Benchmark for lyonsite-type Li2Ni2Mo3O12

Density. Experiment gives 4.36 g/cm³ (single crystal). Calculations give 4.42 g/cm³ with r2SCAN+U.